Ge$_{3}$W$_{5}$ in I4/mcm, tetragonal, (001) in-plane biaxial strain of -3% by r²SCAN => V/N 14.8 Å^3/atom
ZrPtAl in P-62m, -3% uniaxial strain along [1-100] by r²SCAN => V/N 17.6 Å^3/atom